Calculated properties

* adlayer of vtms on Al-terminated θ-CuAl2(001), 1.83 nm² cell, vtms: vinyltrimethylsilane, SiC5H12: rev-vdW-DF2 (remark: the surface itself rearranges; a forced packing, past saturation) eΦ at an adsorbate coverage of 3.3 per nm² 3.85 eV, Δq_Bader per adsorbate (mean, negative for electron gain) at 3.3 nm⁻² -1.40 e, eΦ at an adsorbate coverage of 3.8 per nm² 4.09 eV, Δq_Bader per adsorbate (mean, negative for electron gain) at 3.8 nm⁻² -1.34 e, eΦ at an adsorbate coverage of 4.4 per nm² 3.92 eV
* formation of the Ta(SH)⁺/SH⁻ ion pair in electron collisions with free Ta(SH)2 molecules: r²SCAN-D4//ωB97X-D3(BJ) (remark: not checked against measurements; a ground state's spin is unsure) thermochemical threshold E_th(0 K) 8.86 eV
* hexagonal BN, substitutional erbium impurity at the boron site: r²SCAN+rVV10 with HSE06 band edges + a polaron self-interaction correction (remark: may be too deep; the host's gap may be too narrow; 4f levels left out) (+/0) defect level above the top of the valence band 1.13 eV, (+/0) defect level below the bottom of the conduction band 4.38 eV
* loss of one Cl atom from adsorbed SiH2Cl2 to the Co/Si-terminated CoSi(100) surface, leaving SiH2Cl* and Cl*: harmonic transition-state theory on rev-vdW-DF2 (remark: this method missed its lab check on barriers; it probably has a faster way to split) decadic logarithm of the forward rate coefficient in s⁻¹ at 200 °C 8.5, decadic logarithm of the forward rate coefficient in s⁻¹ at 300 °C 9.3, decadic logarithm of the forward rate coefficient in s⁻¹ at 400 °C 9.9, log10(k_rev/s⁻¹) at 300 °C, per site at unit coverages 7.6, log10 of the reactive sticking coefficient at 300 °C 0.0
* amorphous Si3N4 with surface densities of 4.3 NH2 and 4.3 NH per nm², trichloro(propyl)silane adsorbed, simulation cell cross-section 1.16 nm²: r²SCAN+rVV10 (remark: one patch of a glass that a learned potential made; the slab has a lower form) shift in the slab cell's dipole moment caused by adsorption (positive end towards vacuum counted as positive) -0.27 e Å, vibrational zero-point term in the adsorption energy 0.01 eV, harmonic adsorption entropy at 250 °C and 1 bar -181 J/(mol K)
* Cu (#225), suspended (111)-oriented film, 1.24 nm in thickness,, slab of 6 atomic layers, ordered N adlayer (9 atoms/nm²) on the top surface, 300 K, transport along [1-21]: RPBE on rescaled r²SCAN geometries (remark: not checked against measurements) ballistic electrical conductance per unit width with a rigid -0.2 eV shift of the Fermi level 13.5 G₀/nm, ballistic electrical conductance per unit width with a rigid -0.1 eV shift of the Fermi level 13.9 G₀/nm, ballistic electrical conductance per unit width with a rigid +0.1 eV shift of the Fermi level 12.2 G₀/nm, ballistic electrical conductance per unit width with a rigid +0.2 eV shift of the Fermi level 10.8 G₀/nm
* tetragonal (P42/nmc) Hf0.5Zr0.5O2 with Al on 12.5% of the cation sites, Ti on 6.25% of the cation sites and compensating vacancies on 3.12% of the O sites, stress-free, one quasi-random Hf13Zr13Al4Ti2O62 cell: DFT (r2SCAN) (remark: not checked against measurements) smallest pseudocubic lattice constant 5.042 angstrom, b_pc (a_pc ≤ b_pc ≤ c_pc) 5.048 angstrom, max(a_pc, b_pc, c_pc) 5.231 angstrom
* a free-standing (201) film of 5 cation layers cut from antipolar orthorhombic (Pbca) Hf0.5Zr0.5O2, indexed on a 10.0 × 5.2 × 5.1 Å cell, Hf and Zr in alternate planes, bare: PBEsol on r²SCAN+rVV10 geometries (remark: not checked against measurements) energy of the uncleaved crystal above the bulk monoclinic phase (space group P21/c) 40.9 meV per cation
* Ti at the Σ5 (210)[001] symmetric tilt grain boundary in fcc Rh, 1.24 solute atoms per nm²: DFT (r2SCAN) (remark: this method missed its lab check) most negative segregation energy among the sites, from the most stable site in bulk Rh (negative = attractive) -0.07 eV
* polar orthorhombic (Pca21) ZrO2 with Ni on 9.38% of the cation sites and compensating vacancies on 4.69% of the O sites, stress-free, one quasi-random Zr29Ni3O61 cell, single domain, axis 1 the long one and 3 along the polarization as counted from fluorite: hybrid DFT (HSE06) (remark: not checked against measurements) 33 component of the piezoelectric strain tensor d -0.7 pm/V, 31 component of the piezoelectric strain tensor d 0.3 pm/V, 32 component of the piezoelectric strain tensor d -3.2 pm/V, 15 component of the piezoelectric strain tensor d 1.9 pm/V, 24 component of the piezoelectric strain tensor d 12.5 pm/V, clamped-film piezoelectric coefficient d33,f along c -1.65 pm/V
* Cu2O(100) with 5.6 bridging OH per nm² (a model of copper's native oxide), reaction O-H* + RuCpEt(CO)2 → O-Ru(C5H5)(CO)2* + C2H6 (RuCpEt(CO)2 = dicarbonyl(cyclopentadienyl)(ethyl)ruthenium), 1.43 nm² cell: rev-vdW-DF2//r²SCAN+rVV10 (remark: not checked against measurements) reaction energy before product desorption, relative to the separated reactants -0.52 eV, overall energy change of reaction from isolated reactants to isolated products -0.48 eV, desorption energy E_des of the gas-phase product 0.04 eV
* low-density amorphous InGaZnO4 (5.24 g/cm³), O atom (bonded to 3 In; to 4 In without the defect; 3.52 Å from the defect) at an O vacancy (charge +2; the missing O was bonded to 3 In and 1 Zn; nearest metals In at 2.4 Å, In at 2.6 Å, Zn at 2.8 Å, In at 3.2 Å and Zn at 3.3 Å): DFT (r2SCAN) (remark: such values missed their lab check; a learned potential made the glass; includes a lasting rearrangement of the glass; the sign means little, as η is near 1) ¹⁷O quadrupolar coupling constant C_Q -4.01 MHz, η (EFG) 0.96
* zinc-blende GaAs (#216), boron–oxygen defect pair (B_Ga–O_As), net charge -1 e: DFT (r2SCAN) Q_Ga (Bader, single atom at r = 5.6 Å from the defect centre) 0.65 e, Q_Ga (Bader, single atom at r = 6.0 Å from the defect centre) 0.65 e
* ZrAl3-type Pd3In (#139), r²SCAN geometry: LAK + Boltzmann transport with a constant relaxation time (remark: the same calculation in r2SCAN missed its lab check on Hall coefficients for a constant mean free path) ordinary Hall coefficient R_0 at 295 K in a weak field parallel to a (negative for electron-like carriers) 7.41 ×10⁻¹⁰ m³/C, R_H (ordinary, B → 0, B ∥ c, T = 295 K, negative if electron-like) 2.36 ×10⁻¹⁰ m³/C, directional mean of the ordinary Hall coefficient for ω_cτ ≪ 1 at 295 K (R_H < 0 for electrons) 5.73 ×10⁻¹⁰ m³/C
* amorphous In-Zn oxide (In:Zn = 1:1), O atom (bonded to 2 In and 1 Zn; 3.24 Å from the defect) at interstitial H (charge +1; as a hydroxyl; nearest metals Zn at 2.4 Å, In at 2.5 Å, Zn at 2.6 Å, In at 2.7 Å and Zn at 2.7 Å): HSE06 on r²SCAN geometries (remark: such values missed their lab check; a learned potential made the glass; includes a lasting rearrangement of the glass) ¹⁷O quadrupolar coupling constant C_Q 4.53 MHz
* reaction cyclo[C(CH3)(NCH3)N(CH3)Si]* → SiN(C(CH3)(NCH3))(CH3)* on Ru(10-11): harmonic transition-state theory on r²SCAN+rVV10//rev-vdW-DF2 (remark: the same calculation in rev-vdW-DF2 missed its lab check on barriers; a pose with a barely broken bond is lower; DFT didn't follow the whole path) decadic logarithm of the forward rate coefficient in s⁻¹ at 200 °C 7.0, decadic logarithm of the forward rate coefficient in s⁻¹ at 300 °C 8.0, decadic logarithm of the forward rate coefficient in s⁻¹ at 400 °C 8.6
* clean CoO(100) slab, reaction Co* + HCOOH(g) → Co(HCOO)* + H* (on O) at a top Co atom (originally bonded to 5 O), 1.42 nm^2 surface supercell: HSE06-D3(BJ)//r²SCAN+rVV10 (remark: not checked against measurements) reaction energy of the ligand's uptake -1.48 eV
* wurtzite GaN, substitutional germanium impurity at the nitrogen site, total spin moment of 1 μB in the +4 charge state and 2 μB in the +3 charge state, with a metastable structure in the +4 charge state: hybrid DFT (HSE06) (remark: it has rearranged away from the named sites; one charge is never the lowest (negative U); the same atoms are lower as another defect; the spin is unsure; a lower electronic state was found; such values missed their lab check) reorganisation energy λ for q = +4, starting at the q = +3 equilibrium geometry 0.82 eV, reorganisation energy λ for q = +3, starting at the q = +4 equilibrium geometry 1.86 eV
* an O vacancy in amorphous In-Ga-Zn oxide (In:Ga:Zn = 5:1:3): HISS (remark: a learned potential made the glass; not checked against measurements) std. dev. over sites of the lowest single-hop barrier for the vacancy to move, charge +2 0.43 eV
* (CH3)3CNH2* → CH3C(CH3)CH3* + NH2* on N/Ti-terminated TiN(100): harmonic transition-state theory on RPBE//rev-vdW-DF2 decadic logarithm of the forward rate coefficient in s⁻¹ at 200 °C -2.0, decadic logarithm of the forward rate coefficient in s⁻¹ at 300 °C 0.9, decadic logarithm of the forward rate coefficient in s⁻¹ at 400 °C 3.0, log10(k_rev/s⁻¹) at 300 °C, per site at unit coverages 3.0, log10 of the reactive sticking coefficient at 300 °C -16.0
* second transition state for H3PO4-assisted hydrolysis of the Si–Ge bond in the SiGe cluster model SiH2(GeH3)-GeH3 in aqueous solution, 3 further explicit waters, etchant at 1 mol/L, direct path with no adduct; at this point: 3 H transfers: ωB97M-V/SMD//B3LYP-D4 WBI of the Si–Ge bond to the leaving group 0.06, partial charge on the central Si from IAO population analysis 0.79 e, IAO charge on the leaving Ge -0.29 e
* free-standing (011) slab of monoclinic (P21/c) ZrO2 with 5 cation layers, clean slab: HSE06 on r²SCAN+rVV10 geometries (remark: not checked against measurements; the k-mesh can miss a band edge) surface ionization potential on the side where the vacuum level lies higher 7.16 eV, ionisation energy on the lower-vacuum-level side 6.76 eV, EA (higher-vacuum-level surface) 2.10 eV, electron affinity χ at the face with the lower vacuum level 1.70 eV, theoretical energy gap (counting any surface states) 5.06 eV
* methylated amorphous SiO2 (a model of SiOCH), with 2.8 Si-CH3 and 1.4 OH per nm², reaction [CH3O3S]* + Ru(EtCp)2 → EtCp* + [CH3O3S]Ru(EtCp) (Ru(EtCp)2 = bis(ethylcyclopentadienyl)ruthenium) at a full inhibitor layer of methanesulfonic acid (bound by MeSO3H + OH* → CH3SO3* + H2O; 0.7 per nm²), 1.45 nm² cell, gas at 10 Pa: transition-state theory on HSE06-D3(BJ)//r²SCAN+rVV10 (remark: not checked against measurements; a higher saddle may lie on the way; from a constrained structure, not a true saddle; one patch of a glass that a learned potential made; the slab may have a lower form; with estimated vibrations) base-10 logarithm of the per-site net rate in s⁻¹ at 150 °C, assuming no competing reactions -43.4, base-10 logarithm of the per-site net rate in s⁻¹ at 250 °C, assuming no competing reactions -35.3, base-10 logarithm of the per-site net rate in s⁻¹ at 350 °C, assuming no competing reactions -29.8
* bilayer of GaSe-type In2SSe (Se-In-In-S from the bottom) on InSe in AbbA CbbC stacking, bottom-up stacking notation, uppercase anions, strained into a commensurate 1×1 cell: HSE06-D3(BJ) on r²SCAN+rVV10 geometries (remark: not checked against measurements) out-of-plane potential difference (top minus bottom, in vacuum) -182.1 mV
* parallel-stacked bilayer WSe2 along the AbA BcB → AbA CaC sliding path, P_⊥ = 0.5 GPa, sites bottom → top, anions uppercase: HSE06-D3(BJ) on r²SCAN+rVV10 geometries (remark: not checked against measurements) change in the vacuum-to-vacuum electric potential difference, top minus bottom 102.9 mV, switchable out-of-plane polarization P_2D (half the absolute change in dipole per area) 0.455 pC/m
* amorphous ternary oxide containing indium and zinc in a mole ratio of 1 to 3, O atom (bonded to 3 In and 1 Zn; 2.56 Å from the defect) at an O vacancy (charge +2; the missing O was bonded to 1 In and 3 Zn; nearest metals Zn at 2.1 Å, In at 2.2 Å, Zn at 2.3 Å, Zn at 2.4 Å and In at 3.4 Å): LAK on r²SCAN geometries (remark: such values missed their lab check; a learned potential made the glass; includes a lasting rearrangement of the glass) ¹⁷O quadrupolar coupling constant C_Q -3.71 MHz
* Ga-substitutional Sn in freestanding ML GaTe: rev-vdW-DF2 most stable charge state for E_F at midgap 1 e
* the gas-phase dissociation CoOCl2⁻ → CoOCl⁻ + Cl: ωB97M-V//ωB97X-D3(BJ) (remark: not checked against measurements; unsure, as CCSD(T) disagrees; the double hybrid and the other functionals disagree) E_diss at 0 K 3.37 eV
* wurtzite AlN with Sc on 16.7% of the cation sites, stress-free, one quasi-random Al40Sc8N48 cell: hybrid DFT (HSE06) longitudinal acoustic velocity along c (open circuit) 9.86 km/s
* gas-phase reaction ZnMe(SMe) → ZnMe + SMe: PBE0-D3(BJ) reactant Zn-S distance to the leaving group 2.155 angstrom, total Mayer-Wiberg bond order to the leaving ligand 0.53, relaxed force constant of the breaking bond 209 N/m, q_Bader(leaving ligand) in the reactant -0.47 e, electronic dissociation energy to frozen fragments 337 kJ/mol
* the gas-phase dissociative electron attachment e⁻ + AsO2H → As(O)H⁻ + O: r²SCAN-D4//ωB97X-D3(BJ) (remark: not checked against measurements) thermochemical threshold E_th(0 K) 2.29 eV
* isolated system of one neutral titanium atom and one neutral osmium atom, most stable electronic state found, E = 0 for the dissociated atoms: scalar-relativistic LDA (remark: not checked against measurements) pair potential V(r) at r = 0.3 Å 9349.0 eV, pair potential V(r) at r = 0.35 Å 6243.6 eV, pair potential V(r) at r = 0.4 Å 4264.8 eV, pair potential V(r) at r = 0.45 Å 2981.5 eV, pair potential V(r) at r = 0.5 Å 2139.6 eV, pair potential V(r) at r = 0.6 Å 1169.5 eV